Computed values

With LAK ΔSCF on r²SCAN geometries, we obtain for a Ga atom (neighbours O at 1.77, 1.77 and 1.80 Å; nearest metal In at 3.17 Å; 2.23 Å from the defect) at an O vacancy (charge +2; the missing O was bonded to 2 In, 1 Ga and 1 Zn; nearest metals Ga at 2.2 Å, In at 2.3 Å, In at 2.6 Å, Zn at 3.7 Å and Zn at 3.7 Å) in low-density amorphous structure of InGaZnO₄ at 5.53 grams per cubic centimetre (remark: not checked against measurements; a learned potential made the glass; includes a lasting rearrangement of the glass; without the cell's charged background, about 0.2 eV higher per unit of positive charge) an EB(Ga 2p) − ⟨EB(Ga 2p, defect-free film)⟩ of 0.91 eV.
Calculations on gold substituting for silicon in alpha-quartz O₂Si (q = -3) with r2SCAN yield an average net Bader charge of 2 oxygen atoms at a distance of 2.0 Å from the defect centre of -1.38 e, a QTAIM charge of a single O atom 2.5 Å away from the defect centre of -1.52 e, a QTAIM charge of a single Si atom 2.6 Å away from the defect centre of 3.17 e, a QTAIM charge of a single O atom 2.6 Å away from the defect centre of -1.53 e, a QTAIM charge of a single Si atom 3.0 Å away from the defect centre of 3.19 e and a QTAIM charge of a single O atom 3.0 Å away from the defect centre of -1.62 e.